Computed values

Calculations on ordered Ti2Ga0.5Al0.5N(11-20) (P-6m2, no. 187) (5.9 Å thin film) with HSE06 hybrid DFT yield a DOS within ~0.2 eV of E_F of 0.419 states/eV per atom. Calculations on SnHf8(101) (I4/mmm, no. 139) (7.8 Å thin film) with HSE06 hybrid DFT yield a DOS within ~0.2 eV of E_F of 0.972 states/eV per atom. With r2SCAN meta-GGA, we obtain for Cu_Rh× in Cu2Rh3Y (P6/mmm, no. 191) (cell size N_atoms = 36) a DOS within ~0.4 eV of E_F of 0.825 states/eV per atom. With r2SCAN meta-GGA, we obtain for the (010) surface of CsHS2O7 (P-1) (7.6 Å film) a conduction band minimum below the vacuum level of 1.88 eV. Calculations on Fe2Co5Ni4Pd (C2/m) with HSE06 hybrid DFT (remark: doubtful: it includes the strain energy of another functional's geometry) yield an E_mix (ref. Fe2Co5Ni5 and Fe2Co5Pd5, both C2/m) of -5.090 meV atom⁻¹. With r2SCAN meta-GGA, we obtain for ordered In0.5Ga1.5NSb(010) (Cm, no. 8) (9.5 Å thin film) a theoretical band gap of 0.67 eV. Calculations on Fe2MnF8(101) (I-42m, no. 121) (8.7 Å thin film) with WC (remark: not the ground state) yield a workfunction of 7.15 eV. Calculations on Hg_In (site 1 of 2) in SnIn3Pd12 (P4/mmm, no. 123) (1 of 6 replaced) with r2SCAN meta-GGA yield an energy of substitution of 1.34 eV. With r2SCAN meta-GGA, we obtain for Ta3MoRu10Co2 (I4/mmm) a mass density of 13.09 g/cm^3, a mean NN distance of 2.685 Å, a lattice parameter a of 5.425 Å, a unit-cell parameter c of 15.23 Å, an average bond length from Ta to its 12 closest atoms of 2.706 Å and an average bond length from Mo to its 12 closest atoms of 2.707 Å. Calculations on a (010)-oriented film of Al2Si2O7 (about 12 Å thick, orientation given in the ordered crystal's axes, with scandium in place of the outermost aluminum) with HSEsol yield a conduction band minimum below the vacuum level of 1.18 eV. With HSE06 hybrid DFT, we obtain for the (11-20) surface of La2Al2Se (R-3m) (8.7 Å film) a theoretical band gap of 0.00 eV. With revTPSS, we obtain for MgLiBN2(100) (I-4m2, no. 119) (3.8 Å thin film) (remark: doubtful: it includes the strain energy of another functional's geometry) a surface energy σ of 0.66 J m-2. With r2SCAN meta-GGA, we obtain for Y substituting for Mo in A15 Mo3Ge (Pm-3n) (1 in 24) an energy of substitution of 1.09 eV. Calculations on Sb_Au× in Sn2AuSb (R-3m, no. 166) (cell size N_atoms = 28) with r2SCAN meta-GGA yield a DOS within ~0.4 eV of E_F of 0.423 states/eV per atom. Calculations on a (100)-oriented film of PtB (≈8 Å thick, Pt → Pd substitution at the outermost Pt sites) with DFT (PBEsol) yield a DOS within ~0.2 eV of E_F of 0.492 states/eV per atom. With mBJ, we obtain for C substituting for N in Ca2BeN2 (I4/mmm) (1 in 10) a total spin magnetic moment of the cell of 1 μB and a max. atomic spin moment m_s of 0.410 μB. With r2SCAN meta-GGA, we obtain for SnAgBa (P4/nmm, no. 129) a lattice parameter a of 4.948 Å and a unit-cell parameter c of 7.786 Å. Calculations on SrTeF6 (C2/m) with TASK (remark: doubtful) yield a directionally averaged hole effective mass (harmonic mean) of 1.422 mₑ. Calculations on Pt7SbS8 (C2, no. 5) (small pair separation) with r2SCAN meta-GGA yield a lattice parameter a of 13.51 Å, a cell parameter along the b axis of 13.05 Å, a unit-cell parameter c of 9.433 Å and a closest separation of the Sb atom pair of 3.151 Å. With BLYP, we obtain for CdPb5Se6(010) (C2/m, no. 12) (19.1 Å thin film) (remark: doubtful: it includes the strain energy of another functional's geometry) a surface energy σ of 0.20 J m-2. Calculations on K2PdTe2 (Immm) with PET-OMat-S (machine-learned potential) yield an isotropic shear modulus μ (Hill approximation) of 9.70 GPa, a Young's modulus (Voigt–Reuss–Hill average) of 25.48 GPa, a Hill-averaged Poisson ratio of 0.313, a polycrystalline longitudinal sound velocity of 2.857 km s⁻¹, a polycrystalline transverse sound velocity of 1.491 km s⁻¹ and a Debye temperature (elastic) of 154.1 K. Calculations on infinite-layer SrCuO2 (P4/mmm) with HSE06 hybrid DFT yield a DOS within ~0.4 eV of E_F of 0.142 states/eV per atom. Calculations on Pd2AuZn6 (P-62m) with DFT (PBEsol) (remark: without LO-TO splitting) yield a highest optical phonon frequency at Γ of 205 cm⁻¹. With r2SCAN meta-GGA, we obtain for MnK2Se2 (Ibam, no. 72) (remark: not the ground state) a max. atomic spin moment m_s of 4.428 μB. Calculations on Mg2SbAsTe4Br2 (Cm, no. 8) with r2SCAN meta-GGA yield an E_mix (ref. MgSbTe2Br and MgAsTe2Br, both C2/m) of 2.145 meV atom⁻¹. With HSE06 hybrid DFT, we obtain for YTaIr2Sb2 (Pmn21) a theoretical band gap of 1.46 eV. With MS-B86bl, we obtain for a two-dimensional crystal of ordered WSSe0.5Te0.5 (Cm, no. 8) (1-layer-thick film) an electron band mass of 0.41 mₑ. With r2SCAN meta-GGA, we obtain for RbCaSb (P4/nmm) an atomic volume of 41.1 Å³/atom. Calculations on InPd6Hf (P4/mmm, no. 123) with r2SCAN+SOC yield a DOS within ~0.4 eV of E_F of 0.385 states/eV per atom. Calculations on F_N (next to 2 Nb and 3 Ta) in ordered Ta0.5Nb0.5N (P321, no. 150) (1 of 18 replaced) with DFT (PBEsol) yield an energy of substitution of 2.11 eV. Calculations on Ti_V× (site 4 of 4) in ordered TiV4Ge0.5Si2.5 (P1, no. 1) (cell size N_atoms = 32) with HSE06 hybrid DFT yield a DOS within ~0.4 eV of E_F of 0.555 states/eV per atom. Calculations on Ge_Si (next to 1 Ir, 1 Si and 7 Y) in IrY2Si2 (C2/m, no. 12) (1 of 12 replaced) with vdW-DF (remark: doubtful: it includes the strain energy of another functional's geometry) yield an energy of substitution of -0.02 eV.